Simulation summary

Pd(SeO3)2 (P21/c, no. 14) / DFT (r2SCAN) / static dielectric constant ε0 9
weberite-type Ba2U2O7 / r²SCAN+U and HSE06 / static dielectric constant ε0 19